Computed values

an adlayer of OH on Al-terminated D023-ZrAl3(110), 1.47 nm² cell
functional: optB88-vdW//rev-vdW-DF2
remark: not checked against measurements; lies above a mixture of thinner and denser layers in rev-vdW-DF2
mean formation energy per adsorbate (4.1 per nm², against H2O(g) and H2(g)): -1.60 eV

adlayer of MoCp on Si-terminated Mo5Si3(110), surface cell area 1.01 nm²
functional: r2SCAN+rVV10//rev-vdW-DF2
remark: not checked against measurements; a forced packing, past saturation; may be too high, as it was run without spin
mean formation energy per adsorbate (5.0 per nm², against Mo(s), CH4(g) and H2(g)): 6.24 eV

adlayer of hfac on Al/Cu-terminated θ-CuAl2(101), 1.88 nm² cell, hfac: hexafluoroacetylacetonate
functional: rev-vdW-DF2
remark: not checked against measurements
mean formation energy per adsorbate (1.1 per nm², against H2O(g), CH4(g), HF(g) and H2(g)): 7.57 eV
mean formation energy per adsorbate (1.6 per nm², against H2O(g), CH4(g), HF(g) and H2(g)): 7.67 eV

adlayer of dmap on Al-terminated Ni2Al3(10-11), 1.93 nm² cell, dmap: 1-dimethylamino-2-propoxide
functional: rev-vdW-DF2
remark: not checked against measurements
mean formation energy per adsorbate (0.5 per nm², against CH4(g), H2O(g), NH3(g) and H2(g)): 1.90 eV
mean formation energy per adsorbate (1.0 per nm², against CH4(g), H2O(g), NH3(g) and H2(g)): 1.96 eV
mean formation energy per adsorbate (1.6 per nm², against CH4(g), H2O(g), NH3(g) and H2(g)): 2.00 eV
mean formation energy per adsorbate (2.1 per nm², against CH4(g), H2O(g), NH3(g) and H2(g)): 2.02 eV
mean formation energy per adsorbate (2.6 per nm², against CH4(g), H2O(g), NH3(g) and H2(g)): 2.32 eV
mean formation energy per adsorbate (4.1 per nm², against CH4(g), H2O(g), NH3(g) and H2(g)): 2.87 eV

C adlayer on the Ir(100) surface, surface cell area 1.19 nm²
functional: RPBE//rev-vdW-DF2
remark: the surface itself rearranges; lies above a mixture of thinner and denser layers in rev-vdW-DF2
mean formation energy per adsorbate (8.4 per nm², against CH4(g) and H2(g)): 1.69 eV
mean formation energy per adsorbate (11.8 per nm², against CH4(g) and H2(g)): 2.06 eV

Rh(100) bearing a Cp adlayer, surface cell area 1.82 nm²
functional: optB88-vdW//rev-vdW-DF2
remark: not checked against measurements
mean formation energy per adsorbate (0.6 per nm², against CH4(g) and H2(g)): 3.21 eV
mean formation energy per adsorbate (1.1 per nm², against CH4(g) and H2(g)): 3.24 eV
mean formation energy per adsorbate (1.7 per nm², against CH4(g) and H2(g)): 3.27 eV
mean formation energy per adsorbate (2.2 per nm², against CH4(g) and H2(g)): 3.31 eV
mean formation energy per adsorbate (2.8 per nm², against CH4(g) and H2(g)): 3.37 eV
mean formation energy per adsorbate (3.3 per nm², against CH4(g) and H2(g)): 3.88 eV

adsorbed layer of N atoms on Si/Ti-terminated Ti5Si3(0001), surface cell area 1.44 nm²
functional: r2SCAN+rVV10//rev-vdW-DF2
remark: not checked against measurements; the surface itself rearranges; run without spin, with rev-vdW-DF2's change with spin added; may be far too high, as forms that rebuild the surface were set aside
mean formation energy per adsorbate (16.7 per nm², against N2(g)): -1.69 eV